crystal; space group; system; functional; remark; result
elementary step CH3C(CH)CHC(CH2)CH2* + O* → CH3C(C)CHC(CH2)CH2* + OH* on Ru(10-15); -; -; harmonic transition-state theory on r2SCAN+rVV10//rev-vdW-DF2; the same calculation in rev-vdW-DF2 missed its lab check on barriers; "log10 k_fwd (s⁻¹ per site, unit coverages) at 200 °C 2.7; log10 k_fwd (s⁻¹ per site, unit coverages) at 300 °C 4.5; log10 k_fwd (s⁻¹ per site, unit coverages) at 400 °C 5.8; log₁₀(k_−1/s⁻¹), reverse step, per site with θ = 1 for each reacting adsorbate, T = 300 °C 0.4"
interstitial boron at the (113) twin boundary in C54 TiSi2; -; A = 0.72 nm² per solute, unit cell set with c > b > a; RPBE; not checked against measurements; segregation energy at the most stable site, relative to an interstitial site in bulk TiSi2 (negative = favourable) -0.72 eV
bulk solid GaF3; R-3c; etch reaction GaF3(s) + PMe3(g) → GaF3(PMe3)(g); r2SCAN+rVV10; -; energy change of the overall reaction per etched atom 1.08 eV
In2O3 in the amorphous phase; -; "O atom (bonded to 4 In; 3.00 Å from the defect) at interstitial H (charge -1; as H on metal; nearest metals In at 1.8 Å, In at 1.9 Å, In at 2.8 Å, In at 2.9 Å and In at 3.5 Å)"; LAK on r2SCAN geometries; "such values missed their lab check; a learned potential made the glass; usually not the lowest form at this charge"; ¹⁷O quadrupolar coupling constant C_Q -2.56 MHz
amorphous Al2O3 with 7.2 OH/nm²; -; "bis(ethylbenzene)molybdenum adsorbed on a full inhibitor layer of ethanol (bound by EtOH + OH* → C2H5O* + H2O; 5.4 per nm²), surface cell area 1.11 nm², p = 10 Pa"; transition-state theory on rev-vdW-DF2//r2SCAN+rVV10; "not checked against measurements; crowded by its periodic images; one patch of a glass that a learned potential made; the slab has a lower form; with estimated vibrations"; log10 of the fractional coverage of physisorbed or chemisorbed intact molecules in equilibrium with the gas at 250 °C, not counting reactions -9.1
wurtzite AlN alloyed with Ca and Si at 8.33% and 8.33% of the cation sites, respectively; -; (0001) film, -3% biaxial strain, one Al40Ca4Si4N48 SQS, single-domain; r2SCAN; not checked against measurements; "piezoelectric constant e33 0.90 C/m2; piezoelectric constant e31 -0.65 C/m2; piezoelectric constant e15 -0.60 C/m2; e31,f -0.91 C/m2"
gas-phase dissociative ionization e⁻ + ZrMeF2 → ZrMeF⁺ + F + 2 e⁻; -; -; ωB97M-V//ωB97X-D3(BJ); not checked against measurements; reaction threshold energy from thermochemistry at 0 K 13.56 eV
(0001) face of β-Si3N4 bearing 6.0 NH2 and 6.0 NH per 100 Å²; -; "reaction N-SiH3* + N → N-SiH2* + NH (hydrogen abstraction by a radical; following N-H* + SiH3(NiPr2) → N-SiH3* + HNiPr2; the grafted Si is bonded to one NH of the surface), simulation cell of area 1.50 nm²"; transition-state theory on rev-vdW-DF2//r2SCAN+rVV10; not checked against measurements; "lg(r/s⁻¹) per vacant site for reaction from the gas phase at 100 °C and 1 Torr 4.8; lg(r/s⁻¹) per vacant site for reaction from the gas phase at 200 °C and 1 Torr 4.8; lg(r/s⁻¹) per vacant site for reaction from the gas phase at 300 °C and 1 Torr 4.9; lg(r/s⁻¹) per vacant site for reaction from the gas phase at 400 °C and 1 Torr 4.9; log10 of the rate constant (s⁻¹) for reaction from the adsorbed state at 100 °C 10.7; log10 of the rate constant (s⁻¹) for reaction from the adsorbed state at 200 °C 11.0"
4H-SiC; P6_3mc; vacancy–C complex (V_Si–C_Si), 4H polytype, charge -2, spin 1, on the hexagonal site of Si and the quasi-cubic site of Si, about C1 symmetry, nucleus: C with 1 C at 1.57 Å and 2 Si at 1.89 Å, with the most spin; DD-PBE0 on HSE06 geometries; -; "isotropic ¹³C hyperfine coupling constant 56.0 MHz; dipolar part of the ¹³C hyperfine interaction, (A∥ − A_iso)/2 31.5 MHz; N↑ − N↓ in the atom's Voronoi cell 0.695 electrons"
Si2(a) → 2 Si(a), RhAl(110), Al/Rh termination; -; -; harmonic transition-state theory on r2SCAN+rVV10//rev-vdW-DF2; "the same calculation in rev-vdW-DF2 missed its lab check on barriers; an adsorbate's atoms are at most weakly bonded to each other"; "decadic logarithm of the forward rate coefficient in s⁻¹ at 200 °C 11.8; decadic logarithm of the forward rate coefficient in s⁻¹ at 300 °C 12.0; decadic logarithm of the forward rate coefficient in s⁻¹ at 400 °C 12.1"
Rh adatom on a free-standing 1T-PtS2 monolayer with a nearest-neighbour S divacancy across the layer, one vacancy in the top and one in the bottom face; -; -; RPBE on r2SCAN+rVV10 geometries; "not checked against measurements; the empty opening is metastable"; E_b for penetration through the sheet, from the landing site 1.79 eV
reaction SF4Cl⁺(g) → SF4(g) + Cl⁺(g); -; -; ωB97M-V//ωB97X-D3(BJ); not checked against measurements; dissociation energy at 0 K 3.87 eV